First-principles data

MgGe2O3 (#12) / LDA / cell volume per atom: 14.0 Å^3/atom
ZrW3S6Te2 (#44) / rVV10 / cell volume per atom: 21.7 Å^3/atom
La4ZnCdAs8 (I-42m) / PBEsol / cell volume per atom: 23.8 Å^3/atom
Cs2Rb2AsI (Cm) / PBEsol / cell volume per atom: 53.6 Å^3/atom